Calculated properties

CoAuAgSn2 in P3m1, (11-20) surface, 4.3 Å film
functional: DFT-LDA
electronic density of states near the Fermi level (within about 0.2 eV): 0.706 states/eV per atom
largest local spin magnetic moment μ_spin: 0.381 Bohr magnetons

ordered Sr0.5Ca0.5Cu2O2 in I-4m2
functional: DFT (PBEsol)
ΔH_f: -1.38 eV/atom

Bi2GaSbTe6, As atom occupying a Te lattice site (site 5 of 6) in a sheet, substitution level 1/12
functional: DFT (PBEsol)
remark: doubtful
vacuum work function: 5.05 eV

GaGeY in P3m1, neutral Ga-on-Ge antisite, 24-atom supercell
functional: r2SCAN-L
electronic density of states near the Fermi level (within about 0.4 eV): 0.203 states/eV per atom

Tl2Pd3Se4 in Fmmm, (001) surface, 12.0 Å film
functional: HSE06 hybrid DFT
surface formation energy: 0.06 J/m^2

BrCl5HOs in Cm
functional: rev-vdW-DF2
magnetic moment per atom: 0.37 μB per atom

CoCu4Ni in Cm
functional: MACE-MPA-0 (machine-learned potential)
K_0: 146 GPa

KNbO3 in Amm2, Hf substituting for K, 16.7% Hf
functional: r2SCAN meta-GGA
theoretical maximum gap around the Fermi energy: 2.706 eV
theoretical ε(lowest unoccupied) − ε(highest occupied): 0.000 eV

As6BGa3In6P4 in C2
functional: DFT (PBEsol)
remark: doubtful: it relaxed to a cell whose proportions differ from the given one's by over 8%
ΔH_f: -0.15 eV/atom

Ba3Bi2Na3P in P-62m
functional: r2SCAN+SOC
theoretical band-gap energy: 0.62 eV

CaAg2GeS4 in I222, (100) surface, 16.9 Å film
functional: rev-vdW-DF2
electron affinity χ: 4.93 eV

AgAl8Pd6PtSr4 in I-42m
functional: PET-OMat-S (machine-learned potential)
transverse acoustic velocity v_T in polycrystalline form: 1.769 km s⁻¹
Debye temperature from elastic wave velocities: 216.7 K

ordered CdS0.5Te0.5 in P3m1, N atom occupying a S lattice site (site 2 of 3), substitution level 1/9
functional: r2SCAN meta-GGA
lattice constant a: 4.337 Å
cell parameter along the c axis: 21.57 Å
average nearest-neighbor distance at the 4-coordinate dopant site: 2.208 Å
relative change in volume per atom: -2.949 %

Sr2NiCuSb2 in P-6m2, Al substituting for Ni, 1 in 4
functional: r2SCAN meta-GGA
ΔE_sub: -0.07 eV

Ag2BeGeSe4 in I-4
functional: r2SCAN+D3(BJ)
theoretical maximum gap around the Fermi energy: 1.180 eV
theoretical ε(lowest unoccupied) − ε(highest occupied): 1.180 eV

Cu2ZnSiS4 in Pmn21, Fe substituting for Cu, 1 in 8
functional: DFT (PBEsol)
total spin magnetic moment of the cell: 3 Bohr magnetons
largest local spin magnetic moment μ_spin: 2.410 Bohr magnetons

Hf2TiSSe5 in P3m1, neutral Hf vacancy (next to 3 S and 3 Se), 36-atom cell
functional: HSE12s+SOC
remark: doubtful: the cells may differ in a second way, such as a distortion that only some of them made, so their differences needn't come from the stated change
theoretical maximum gap around the Fermi energy: 0.576 eV
theoretical ε(lowest unoccupied) − ε(highest occupied): 0.576 eV

As6Ga5In2P in Cm, Ge atom occupying an As lattice site (site 1 of 6), substitution level 1/18
functional: r2SCAN+rVV10
remark: doubtful
ΔE_sub: 1.28 eV

Al2BaO4 in Ama2, neutral vacant Ba site, 42-atom supercell
functional: DD-PBE0
theoretical maximum gap around the Fermi energy: 5.202 eV
theoretical ε(lowest unoccupied) − ε(highest occupied): 1.651 eV
total spin magnetic moment of the cell: 2 Bohr magnetons
largest local spin magnetic moment μ_spin: 0.528 Bohr magnetons
measured: undoped Al2BaO4 (P63): band gap 5.8 eV (approximate)

AgAl2Co in P-3m1
functional: GAM
remark: doubtful: it includes the strain energy of another functional's geometry
ΔH_f: -0.07 eV/atom

YAg6Al4 in P-6m2, neutral H interstitial, 33-atom cell
functional: r2SCAN meta-GGA
maximum host-atom displacement Δr_max: 0.134 Å

BaAu2O2 in I41/amd, neutral O vacancy, 30-atom cell
functional: HSEsol
theoretical maximum gap around the Fermi energy: 2.394 eV
theoretical ε(lowest unoccupied) − ε(highest occupied): 2.394 eV

CaSn2Te3 in Immm, (100) face, slab thickness = 11.2 Å
functional: HSE06 hybrid DFT
theoretical minimum direct energy gap: 0.730 eV

SrScAs in P4/nmm, neutral As vacancy, 48-atom cell, from the pure elements
functional: PET-OMAD-S (machine-learned potential)
defect formation energy: 3.84 eV